Simulation summary

* HfZrCS (space group P-6m2), C-site F (F_C), sublattice concentration 1/8: PBEsol average DOS within approximately ±0.4 eV of the Fermi level 0.306 states/eV per atom
* Ca3Zn2Ga9 (space group C2/m), Ca-site Ta (Ta_Ca) (12-fold site), sublattice concentration 1/6: HSE06 average DOS within approximately ±0.4 eV of the Fermi level 0.271 states/eV per atom
* LaZnSi (space group P6_3/mmc), neutral La vacancy (V_La) (site 2 of 2), 36 atoms/cell: PBEsol average DOS within approximately ±0.4 eV of the Fermi level 0.584 states/eV per atom
* Ta2Si (space group I4/mcm), Ta-site Er (Er_Ta), sublattice concentration 1/16: HSE12s average DOS within approximately ±0.4 eV of the Fermi level 0.460 states/eV per atom, spin polarisation near the Fermi level 0.33 %, total spin moment per cell 3.114 Bohr magnetons, largest local spin magnetic moment μ_spin 3.045 Bohr magnetons
* La3Cu (space group P4/mmm), Y substituting for La (12-fold site), 1 in 24: vdW-DF3-opt2 average DOS within approximately ±0.4 eV of the Fermi level 1.259 states/eV per atom
* ZrNi4P2 (space group P42/mnm), neutral Zr vacancy, 28-atom cell: AM05 average DOS within approximately ±0.4 eV of the Fermi level 0.694 states/eV per atom
* Sr2Pt5Ag5 (space group Pmmm), Pt-site Au (Au_Pt) (next to 5 Ag and 3 Pt), sublattice concentration 1/10: LDA average DOS within approximately ±0.4 eV of the Fermi level 0.382 states/eV per atom
* SnSi7C2 (space group Cm), neutral Si vacancy (V_Si) (site 7 of 7), 30 atoms/cell: PBEsol average DOS within approximately ±0.4 eV of the Fermi level 0.154 states/eV per atom